formula & symmetry & method & remark & result \\
\hline
BaMnS₂ & P4/nmm & r2SCAN+rVV10 & elastically unstable & elastic modulus c11 60.7 GPa; elastic modulus c12 81.2 GPa; elastic modulus c13 21.3 GPa; elastic modulus c33 112 GPa; elastic modulus c44 15.1 GPa; elastic modulus c66 47.1 GPa \\
Zr₂Ti₂N₃ & C2/m & DFT-r2SCAN & - & elastic modulus c11 354 GPa; elastic modulus c12 152 GPa; elastic modulus c13 164 GPa; elastic modulus c22 410 GPa; elastic modulus c23 91.4 GPa; elastic modulus c33 399 GPa \\
C14H10Cl4 & P21 & r2SCAN+rVV10 & - & elastic modulus c46 1.1 GPa \\
Hf₂WPd & P4/mmm & DFT-r2SCAN & - & elastic modulus c11 253 GPa; elastic modulus c12 148 GPa; elastic modulus c13 125 GPa; elastic modulus c33 235 GPa; elastic modulus c44 66.2 GPa; elastic modulus c66 69.2 GPa \\
Be₂(BO₃)F & R-3c & DFT-r2SCAN & - & elastic modulus c11 346 GPa; elastic modulus c12 100 GPa; elastic modulus c13 58.0 GPa; elastic modulus c33 159 GPa; elastic modulus c44 20.7 GPa; elastic modulus c14 7.4 GPa \\
zinc diarsenide & I4₁22 & DFT-r2SCAN & - & elastic modulus c11 72.1 GPa; elastic modulus c12 49.2 GPa; elastic modulus c13 33.3 GPa; elastic modulus c33 111 GPa; elastic modulus c44 44.1 GPa; elastic modulus c66 53.4 GPa \\
barium titanium selenide & C222₁ & r2SCAN+rVV10 & elastically unstable & elastic modulus c44 -2.1 GPa; elastic modulus c55 0.5 GPa; elastic modulus c66 25.6 GPa \\
Ni₃Bi₄ & C2/m & DFT-r2SCAN & - & elastic modulus c44 38.5 GPa; elastic modulus c55 34.2 GPa; elastic modulus c66 32.5 GPa; elastic modulus c15 -11.5 GPa; elastic modulus c25 0.5 GPa; elastic modulus c35 3.7 GPa \\
vanadyl arsenate & P2₁/c & DFT-r2SCAN & - & elastic modulus c46 -2.0 GPa \\
La4InBi & C2/c & DFT-r2SCAN & - & elastic modulus c44 18.5 GPa; elastic modulus c55 12.9 GPa; elastic modulus c66 18.0 GPa; elastic modulus c15 7.2 GPa; elastic modulus c25 -3.1 GPa; elastic modulus c35 -2.7 GPa \\
B1 scandium monophosphide & - & DFT-r2SCAN & - & elastic modulus c11 228 GPa; elastic modulus c12 40.0 GPa; elastic modulus c44 57.3 GPa \\
Ba2Ca(PO4)2 & C2/m & DFT-r2SCAN & elastically unstable & elastic modulus c46 -10.3 GPa \\
C₂₀H₁₄F₄I₂N₄O₂ & P-1 & r2SCAN+rVV10 & - & elastic modulus c45 2.6 GPa; elastic modulus c46 -1.4 GPa; elastic modulus c56 -2.3 GPa \\
ZrPd2Zn & Fm-3m & DFT-r2SCAN & - & elastic modulus c11 174 GPa; elastic modulus c12 147 GPa; elastic modulus c44 38.2 GPa \\
Cs₂AuPS₄ & Pbcm & r2SCAN+rVV10 & - & elastic modulus c44 8.0 GPa; elastic modulus c55 2.7 GPa; elastic modulus c66 2.2 GPa \\
Y₄Ni₃Ga & Pmm2 & DFT-r2SCAN & - & elastic modulus c44 34.2 GPa; elastic modulus c55 23.4 GPa; elastic modulus c66 41.2 GPa \\